formula & space group & functional & result \\
\hline
Mg2Ni2Cu & P4/mbm & r2SCAN meta-GGA & ρλ product along the least favorable axis 30.3 ×10⁻¹⁶ Ω m² \\
Gd6RuSi2S14 & P3 & r2SCAN meta-GGA & Gd 5d electron count per atom (filled states) 1.8; Gd 4f electron count per atom (filled states) 7.1; normalized first moment of the occupied Gd 4f projected density of states about the VBM -5.19 eV; Ru 4d electron count per atom (filled states) 7.0; normalized first moment of the occupied Ru 4d projected density of states about the VBM -1.62 eV; Si 3p electron count per atom (filled states) 2.2 \\
Cr₂PdS₄ & Fd-3m & r2SCAN meta-GGA & interband part of Im ε(ω) at a photon energy of 0.5 eV 42; interband part of Im ε(ω) at a photon energy of 0.75 eV 12; interband part of Im ε(ω) at a photon energy of 1 eV 7.1; interband part of Im ε(ω) at a photon energy of 1.25 eV 5.8; interband part of Im ε(ω) at a photon energy of 1.5 eV 3.9; interband part of Im ε(ω) at a photon energy of 2 eV 5.9 \\
Ag₂AuCl₈Mn & P-1 & r2SCAN+U shifted to the HSE06 gap & RI at 589 nm (41° from the c axis) 1.75; index of refraction at 39° to the a-axis for a wavelength of 589 nm 3.06; refractive index at 589 nm in a direction 32° from the b axis 3.23 \\
C₈H₈BrNO₂ & P2₁ & HSE06 hybrid DFT & computed energy gap 3.35 eV \\
RbCr2F12 & P1 & r2SCAN+U+rVV10 & formation energy per atom -2.33 eV/atom \\
Al₂NbV & P4/mmm & r2SCAN meta-GGA & magnetic moment 0.00 μB per atom \\
IrNb₂S₆ & C2/m & r2SCAN+rVV10 & optical absorption per unit volume of a small spherical particle in water between 400 and 700 nm 7.1 μm²/μm³; optical absorption per unit volume of a small spherical particle in water between 700 and 1350 nm 3.5 μm²/μm³ \\
C₂₀H₁₆N₄O₁₆Yb₂ & P-1 & r2SCAN+rVV10 shifted to the HSE06 gap & energy at which direct absorption first reaches 1 per micrometre 3.38 eV; computed absorption onset relative to the band gap 0.01 eV; energy at which direct absorption first reaches 10 per micrometre 3.42 eV; direct optical absorption coefficient α at λ = 589 nm 0.00 per μm; ideal PCE at 0.5 μm absorber thickness (direct transitions only) 1.7 % \\
CuGaLa & P6₃/mmc & r2SCAN meta-GGA & mean atomic volume 22.4 Å³ per atom \\
AlHf₂Nb & P4/mmm & r2SCAN meta-GGA & shear modulus of elasticity 46.5 GPa; modulus of elasticity 124 GPa; Poisson coefficient 0.33; ρ 10.2 g/cm3; bulk modulus of elasticity 120 GPa; universal elastic anisotropy index 2.8 \\
ordered NaBr₀.₇₅Cl₀.₂₅ & Pm-3m & r2SCAN + spin-orbit coupling & spin-orbit split-off energy 0.45 eV; energy separation of the spin-split valence bands 0.00 meV; α (VB spin splitting) 0.00 eV Å; spin splitting of the conduction band 0.00 meV; spin-splitting parameter α of the conduction band 0.00 eV Å \\
AlGa₂Y₆ & Immm & r2SCAN meta-GGA & Al 3p electron count per atom (filled states) 2.6; E_F-referenced center of mass of the occupied Al 3p partial DOS -1.61 eV \\
HfRhY & C2/m & r2SCAN meta-GGA & total spin magnetic moment with spin-orbit coupling 0.38 μB per formula unit \\
Ag2HgSiSe2S2 & Fmm2 & r2SCAN meta-GGA & avg. Bader vol. (Ag) 22.7 Å3; avg. Bader vol. (Hg) 26.3 Å3; avg. Bader vol. (Si) 7.4 Å3; avg. Bader vol. (Se) 30.1 Å3; avg. Bader vol. (S) 27.0 Å3 \\
CaMn₂O₆Pu & Cm & r2SCAN+U & saturation magnetization 1.25 T; spin polarization at the Fermi level 100 % \\